Simulation summary

When a Zn atom (bonded to 4 O; 3.74 Å from the defect) at an O vacancy holding one H (charge +1; as H on metal; the missing O was bonded to 1 In, 1 Ga and 1 Zn; nearest metals Ga at 1.8 Å, Zn at 2.1 Å, In at 2.4 Å, Zn at 3.0 Å and Ga at 3.5 Å) in InGaZnO₄ in the amorphous phase is calculated with r2SCAN (remark: such values missed their lab check; a learned potential made the glass; includes a lasting rearrangement of the glass), the QCC C_Q for Zn-67 is -16.2 MHz and the EFG tensor asymmetry is 0.51.